First-principles data

reactant complex (RC) for MoF6 + (CH3)2NNH2 → Mo(CH3N(CH3)NH)F5 + HF (protolysis, gas phase), 2S+1 = 1 / ωB97X-D3(BJ) / Mo-F distance (bond that the reaction breaks) 1.86 Å / Mo-F Mayer bond order (bond that the reaction breaks) 0.89 / H-N distance (bond that the reaction breaks) 1.02 Å / H-N Mayer bond order (bond that the reaction breaks) 0.98 / Mo-N distance (bond that the reaction forms) 2.41 Å / Mo-N Mayer bond order (bond that the reaction forms) 0.58